Calculations on rhombohedral TiNbRu4Al2 (11-20) in R-3m, #166 (t_film = 8.6 Å) with DFT (PBEsol) yield a work function of 4.66 eV. Calculations on trigonal Ta2W2CN3 in P3m1, #156 with DFT (PBEsol) yield a lowest optical phonon at the zone centre (negative if imaginary) of 95.69 cm⁻¹. With DFT (PBE), we obtain for tetragonal PdZnAl4 (1 0 0) in I422, #97 (t_film = 9.3 Å) a surface energy of 1.00 J/m2. With DFT (PBE), we obtain for a neutral vacancy on the gallium sublattice in rhombohedral ordered Sc0.5Ga0.5N in R-3m, #166 (in-plane biaxial strain of +1%, (0001) orientation (pseudocubic {111}), 28-atom simulation cell, elemental phases as reference) a defect formation energy of 5.02 eV. Calculations on rhombohedral LiGaAsI (11-20) in R3m, #160 (t_film = 12.4 Å) with DFT (PBE) yield an ionization energy of 5.03 eV. With PBEsol+D3, we obtain for a neutral Se vacancy in SrSe in Fm-3m (32-atom cell) a largest spin moment on one atom of 0.000 μB. Calculations on a neutral phosphorus-on-manganese antisite defect in orthorhombic MnFeP2 in Pmn21, #31 (32-atom supercell) with DFT (PBEsol) yield a mean outward shift of the defect site's first shell of neighbours of 0.104 Å and a largest shift of a host atom of 0.215 Å. With DFT (PBEsol), we obtain for orthorhombic ordered GaP0.4As0.6 (1 0 0) in Imm2, #44 (t_film = 7.9 Å) an ionization energy of 5.11 eV. With r2SCAN meta-GGA, we obtain for orthorhombic AgPbSn (1 1 0) in Fmmm, #69 (t_film = 9.9 Å) a work function of 4.09 eV. Calculations on rhombohedral In2GaAlO6 in R3, #146 with HSE06@PBE yield a calculated widest gap near the Fermi level of 3.489 eV and a calculated gap between filled and empty levels of 3.489 eV. Calculations on orthorhombic titanium digermanide (0 1 0) in Immm, #71 (t_film = 3.5 Å) with PET-OMat-S (machine-learned potential) yield a surface energy of 1.03 J/m2. With PW91, we obtain for the (100) surface of Ga5P4As in Imm2 (7.9 Å film) an electron affinity of 4.07 eV. With r2SCAN+D3(BJ), we obtain for a free-standing 2D crystal of 3R-tantalum disulfide (4L) a density of states within about 0.2 eV of the Fermi level of 0.750 states/eV per atom. Calculations on monoclinic HfTi2VO8 in P2, #3 with DFT-LDA yield a volume of 11.5 Å³/atom. Calculations on the (110) surface of zinc-blende GaN in F-43m (9.5 Å film) with MS2 (remark: doubtful: it includes the strain energy of another functional's geometry) yield a surface energy of 2.08 J/m2. Calculations on a tellurium-on-sulfur substitution (next to 3 W) in trigonal WMoS2Se2 in P3m1, #156 (1/8 substitution) with PBE+D3(BJ) yield a lattice constant a of 3.233 Å, a lattice constant c of 12.64 Å, a mean distance from the doped site to its 3 nearest neighbours of 2.702 Å and a change in volume per atom of 3.095 %.